Computed values

## wurtzite GaN (P63mc), Be on Ga's site next to In on Ga's site, charge 0, spin 1/2, about C1 symmetry, nucleus: Ga with 4 N at 1.93 to 1.96 Å, 1.94 Å from the atom with the most spin
DD-PBE0 on HSE06 geometries results
quadrupole coupling eQVzz/h of ⁶⁹Ga: 14.3 MHz
net spin on the atom (in its Voronoi cell): -0.004 electrons